Calculated properties

Q: What does r²SCAN+rVV10 give for titanium diselenide (TiSe2) (R-3m, No. 166)?
A: The single-crystal elastic constant C11 is 113 GPa, the single-crystal elastic constant C12 is 25.3 GPa, the single-crystal elastic constant C13 is 10.2 GPa, the single-crystal elastic constant C33 is 39.4 GPa, the single-crystal elastic constant C44 is 4.6 GPa and the single-crystal elastic constant C14 is -1.0 GPa.

Q: What does r²SCAN+rVV10 give for K2Hg3Ge2Te8 (C2)?
A: The E_f is -0.38 eV/atom.